Computed values

1. CaPbF6 (space group Fm-3m), at 4 GPa: evGW0@PBEsol calculated band gap 8.17 eV
2. Gd3ScN (space group Pm-3m): optB86b-vdW+U calculated band gap 0.00 eV
3. TiNb2RuN4 (space group P-3m1): DFT-LDA calculated band gap 0.00 eV
4. Zr3PtGa5 (space group P-62m): DFT (PBEsol) calculated band gap 0.00 eV
5. Sc2InAlN4 (space group Pm), +2% uniaxial strain along [010]: hybrid DFT (HSE06) calculated band gap 2.75 eV
6. Cs2YbCl4 (space group I4/mmm), at 4.5 GPa: M06-HF (remark: 4f levels left out) calculated band gap 11.27 eV
7. SiSe2 (space group I-42d): PBEsol+D3 calculated band gap 2.33 eV; vs experiment: SiSe2 (phase not stated): band gap = 2.4 eV
8. MgIn2SiO6 (space group R3): hybrid DFT (HSE06) calculated band gap 4.06 eV
9. MgPb5SSe5 (space group P2/m), +3% biaxial strain in the (001) plane: DFT-LDA calculated band gap 0.00 eV
10. TeS2 (space group R-3m), -2% biaxial strain in the (0001) plane: DFT (r2SCAN) calculated band gap 0.73 eV
11. TeAsF (space group P3m1): DFT-LDA calculated band gap 0.72 eV
12. InBiO4 (space group Cmcm): DFT-LDA (remark: doubtful: the gap is so narrow that the bands may be crossed or inverted) calculated band gap 0.09 eV
13. Ga3AlPN3 (space group Pm), -1.6% uniaxial strain along [100]: hybrid DFT (HSE06) calculated band gap 0.83 eV
14. Al4BiAsSb2 (space group R3m): DFT (r2SCAN) calculated band gap 0.39 eV
15. CaCoMnGe2 (space group I-4m2), +0.5% biaxial strain in the (001) plane: DFT (r2SCAN) calculated band gap 0.00 eV
16. Mn2RuSi (space group F-43m): HISS calculated band gap 0.00 eV
17. ordered KGaSTe0.5Se0.5 (space group Pm): DFT (PBEsol) calculated band gap 0.97 eV
18. RbZnBi (space group P-6m2): hybrid DFT (HSE06) calculated band gap 0.00 eV
19. ordered Mg0.5Zn0.5S0.5Se0.5 (space group Pmm2), +2% biaxial strain in the (001) plane, other dimensions held: hybrid DFT (HSE06) calculated band gap 3.00 eV
20. LiYC (space group F-43m): DFT (PBEsol) calculated band gap 0.73 eV
21. HfZrO4 (space group I-4m2), at 10 GPa: GLLB-SC calculated band gap 7.28 eV
22. SnZr3STe7 (space group P3m1), -1.2% biaxial strain in the (0001) plane: M06-SX calculated band gap 0.00 eV
23. Ta4ZrNbC2N4 (space group Cm): HISS calculated band gap 0.00 eV
24. ScNi2Si2 (space group I4/mmm), on the lattice of EuNi2Si2: LDA+U calculated band gap 0.00 eV
25. B4P2AsSb (space group P-4m2), -4.5% uniaxial strain along [001]: hybrid DFT (HSE06) calculated band gap 1.02 eV
26. Ba4SrAu2S7O (space group Cm), -1.5% biaxial strain in the (100) plane: DFT (PBEsol) calculated band gap 0.24 eV
27. Ga4NAs2P (space group I-42m): rev-vdW-DF2 calculated band gap 0.17 eV
28. chalcopyrite MgSnP2: GAM calculated band gap 1.70 eV
29. Cs2NbO3F (space group I4mm), on the lattice of Rb2NbO3F: HSEsol calculated band gap 2.95 eV
30. ordered Ba0.75Sr0.25HN (space group Imm2): hybrid DFT (HSE06) calculated band gap 2.20 eV
31. CdTl4P4S (space group R3m), at 1 GPa: HISS calculated band gap 0.30 eV
32. CaIn2Ga2 (space group P-3m1): DFT (PBEsol) calculated band gap 0.00 eV